DFT results

1. BaAlSi (P-6m2), -1.5% biaxial strain in the (0001) plane: r2SCAN density of states within about 0.2 eV of the Fermi energy 0.464 states/eV per atom, average Fermi velocity 4.908 10⁵ m/s, elastic strain energy 5.997 meV atom⁻¹, mean biaxial stress (tension positive) -2.315 GPa
2. SnGeSi2O8 (Cmm2), -1.6% biaxial strain in the (100) plane: PBEsol effective mass of electrons 0.33 m_0
3. Ag (Im-3m): rSCAN density of states within about 0.2 eV of the Fermi energy 0.271 states/eV per atom, average Fermi velocity 14.38 10⁵ m/s, elastic tensor component C11 96.55 GPa, elastic tensor component C12 106.2 GPa, elastic tensor component C44 58.60 GPa
4. SiC (P3m1): PBE+D3(BJ) theoretical minimum direct band gap 2.857 eV; vs observed: SiC (cubic, F-43m): smallest direct gap 6.0 eV (300 K)
5. LuMnGe (Pnma): PBE magnetic moment per atom 0.00 μ_B/atom
6. CuCoZr4 (I422): PBEsol mean atomic volume 17.9 Å^3/atom
7. PbSiGe2 (Pmm2): PBEsol (remark: doubtful) density of states within about 0.2 eV of the Fermi energy 0.082 states/eV per atom
8. Ni3Pd (Pmmm): PBEsol mean atomic volume 11.5 Å^3/atom
9. PbCaZr2O6 (P4/mmm): LDA theoretical electronic band gap 2.89 eV
10. GaTe, freestanding sheet, +2.4% biaxial strain in its plane: PET-OMat-S+D3(BJ) (machine-learned potential) lowest q = 0 optical phonon frequency ν_opt (minus sign if imaginary) 40.57 cm⁻¹
11. Al2Ir (P4/mmm): LAK density of states within about 0.2 eV of the Fermi energy 0.251 states/eV per atom, average Fermi velocity 10.35 10⁵ m/s
12. CuAgZr2Si4 (P-4m2), +1% uniaxial strain along [110]: PBEsol mean atomic volume 15.9 Å^3/atom